Computed values

Crystal & Symmetry & System & Functional & Theoretical energy gap [eV] & measured \\
\hline
CdTe (cadmium telluride) & P63/mmc, No. 194 & - & PBE+D3 & 0.00 & CdTe (cubic, F-43m): band gap 1.45 eV \\
3C-silicon carbide & - & - & GW (G0W0@PBE) & 2.23 & band gap 2.39 eV (3C, 298 K) \\
B3 zinc(II) oxide & - & -1% biaxial strain parallel to (111) & PBEsol+D3(BJ) & 0.81 & unstrained ZnO (zinc blende, F-43m): band gap 3.27 eV \\
KLaSn2O6 & P4/mmm & - & PBEsol+D3(BJ) & 1.80 & - \\
LiVO2 & I41/amd & +1.2% uniaxial strain along [110] & GGA-PBE & 0.00 & - \\
Sn2CuAg5 & Pmm2, No. 25 & uniaxial strain ∥ [100]: -0.75% & PW91 & 0.00 & - \\
Pb3S2Se & P-3m1, No. 164 & -0.8% biaxial strain parallel to (0001) & mBJ & 0.73 & - \\
SnTiO4 & Cmmm, No. 65 & - & HSE & 3.51 & - \\